First-principles data

In2Ta3S6 in R32 | r2SCAN | average QTAIM charge of In 0.64 e | average QTAIM charge of Ta 1.71 e | average QTAIM charge of S -1.07 e
Sr2Ga2F10·H2O in Cmce | r2SCAN | average QTAIM charge of Sr 1.75 e | average QTAIM charge of Ga 2.19 e | average QTAIM charge of O -1.26 e | average QTAIM charge of H 0.67 e | average QTAIM charge of F -0.80 e
Sr<sub>3</sub>Au<sub>2</sub>Ga<sub>4</sub> in #12 | r2SCAN | average QTAIM charge of Sr 1.41 e | average QTAIM charge of Au -1.25 e | average QTAIM charge of Ga -0.43 e
ScPd<sub>6</sub>Bi in #123 | r2SCAN | average QTAIM charge of Sc 1.68 e | average QTAIM charge of Pd -0.39 e | average QTAIM charge of Bi 0.68 e
C<sub>9</sub>H<sub>10</sub>O<sub>3</sub> in #4 | r²SCAN+rVV10 | average QTAIM charge of C 0.28 e | average QTAIM charge of H 0.12 e | average QTAIM charge of O -1.22 e
ScCu<sub>5</sub>Ga<sub>2</sub> in #123 | r2SCAN | average QTAIM charge of Sc 1.50 e | average QTAIM charge of Cu -0.25 e | average QTAIM charge of Ga -0.12 e
Ta<sub>5</sub>Rh<sub>4</sub>Pd in #123 | r2SCAN | average QTAIM charge of Ta 1.05 e | average QTAIM charge of Rh -1.07 e | average QTAIM charge of Pd -0.94 e
K6AmO6 in R-3 | r2SCAN | average QTAIM charge of K 0.81 e | average QTAIM charge of Am 2.46 e | average QTAIM charge of O -1.22 e
Y<sub>8</sub>PtP<sub>3</sub>Te<sub>4</sub> in #166 | r²SCAN+rVV10 | average QTAIM charge of Y 1.76 e | average QTAIM charge of Pt -2.35 e | average QTAIM charge of P -2.03 e | average QTAIM charge of Te -1.41 e
BaLuGe<sub>4</sub>N<sub>7</sub> in #186 | r2SCAN | average QTAIM charge of Ba 1.51 e | average QTAIM charge of Lu 2.14 e | average QTAIM charge of Ge 2.04 e | average QTAIM charge of N -1.69 e
Y<sub>3</sub>RuSi<sub>2</sub> in #62 | r2SCAN | average QTAIM charge of Y 1.57 e | average QTAIM charge of Ru -1.60 e | average QTAIM charge of Si -1.56 e
Sr<sub>2</sub>Ni<sub>4</sub>GeP<sub>3</sub> in #115 | r2SCAN | average QTAIM charge of Sr 1.35 e | average QTAIM charge of Ni -0.07 e | average QTAIM charge of Ge -0.02 e | average QTAIM charge of P -0.80 e
Ca<sub>2</sub>Au<sub>2</sub>Bi in #65 | r²SCAN+rVV10 | average QTAIM charge of Ca 1.41 e | average QTAIM charge of Au -0.96 e | average QTAIM charge of Bi -0.91 e
CaYIO<sub>6</sub> in #163 | r2SCAN | average QTAIM charge of Ca 1.68 e | average QTAIM charge of Y 2.28 e | average QTAIM charge of I 3.66 e | average QTAIM charge of O -1.27 e
PdRh<sub>2</sub>Te<sub>6</sub> in #162 | r²SCAN+rVV10 | average QTAIM charge of Pd -0.18 e | average QTAIM charge of Rh -0.21 e | average QTAIM charge of Te 0.10 e
Pb<sub>2</sub>CuCl<sub>6</sub> in #14 | r²SCAN+U+rVV10 | average QTAIM charge of Pb 1.37 e | average QTAIM charge of Cu 1.01 e | average QTAIM charge of Cl -0.63 e
Ba(NH<sub>3</sub>)<sub>2</sub>(BH<sub>4</sub>)<sub>2</sub> in #30 | r²SCAN+rVV10 | average QTAIM charge of Ba 1.62 e | average QTAIM charge of B 1.77 e | average QTAIM charge of N -1.19 e | average QTAIM charge of H -0.20 e
WTe<sub>2</sub> in #160 | r²SCAN+rVV10 | average QTAIM charge of W 0.73 e | average QTAIM charge of Te -0.36 e
CsH<sub>2</sub>F<sub>3</sub> in #19 | r2SCAN | average QTAIM charge of Cs 0.95 e | average QTAIM charge of H 0.74 e | average QTAIM charge of F -0.81 e
Cs<sub>2</sub>CoAt<sub>4</sub> in #11 | r²SCAN+rVV10 | average QTAIM charge of Cs 0.81 e | average QTAIM charge of Co 0.67 e | average QTAIM charge of At -0.57 e
CrFe5Rh6 in Immm | r2SCAN | average QTAIM charge of Cr 0.89 e | average QTAIM charge of Fe 0.67 e | average QTAIM charge of Rh -0.70 e
LiGaAs<sub>2</sub>O<sub>7</sub> in #5 | r2SCAN | average QTAIM charge of Li 0.92 e | average QTAIM charge of Ga 2.12 e | average QTAIM charge of As 2.89 e | average QTAIM charge of O -1.26 e
B2 NdTl | r2SCAN | average QTAIM charge of Nd 1.23 e | average QTAIM charge of Tl -1.23 e
SrMg4In15 in P4/mmm | r2SCAN | average QTAIM charge of Sr 1.26 e | average QTAIM charge of Mg 1.45 e | average QTAIM charge of In -0.47 e
MnGa<sub>2</sub>S<sub>4</sub> in #6 | r2SCAN | average QTAIM charge of Mn 1.22 e | average QTAIM charge of Ga 1.31 e | average QTAIM charge of S -0.96 e
Ag<sub>2</sub>W<sub>2</sub>O<sub>7</sub> in #12 | r2SCAN | average QTAIM charge of Ag 0.80 e | average QTAIM charge of W 2.99 e | average QTAIM charge of O -1.08 e
Ca<sub>5</sub>Pd<sub>2</sub>Sb in #140 | r2SCAN | average QTAIM charge of Ca 1.29 e | average QTAIM charge of Pd -2.06 e | average QTAIM charge of Sb -2.31 e
Rb<sub>2</sub>KPaI<sub>8</sub> in #2 | r²SCAN+rVV10 | average QTAIM charge of Rb 0.83 e | average QTAIM charge of K 0.84 e | average QTAIM charge of Pa 2.14 e | average QTAIM charge of I -0.58 e
CuAsP in P21/c | r2SCAN | average QTAIM charge of Cu 0.25 e | average QTAIM charge of As -0.10 e | average QTAIM charge of P -0.15 e
Sr3La2PuTe6 in C2/m | r²SCAN+rVV10 | average QTAIM charge of Sr 1.42 e | average QTAIM charge of La 1.58 e | average QTAIM charge of Pu 1.37 e | average QTAIM charge of Te -1.46 e
Y<sub>5</sub>Sc<sub>4</sub>Al<sub>4</sub> in #12 | r2SCAN | average QTAIM charge of Y 1.19 e | average QTAIM charge of Sc 1.00 e | average QTAIM charge of Al -2.49 e
Ca<sub>2</sub>Ir<sub>3</sub>InGa<sub>4</sub> in #115 | r2SCAN | average QTAIM charge of Ca 1.43 e | average QTAIM charge of Ir -1.43 e | average QTAIM charge of In 0.29 e | average QTAIM charge of Ga 0.28 e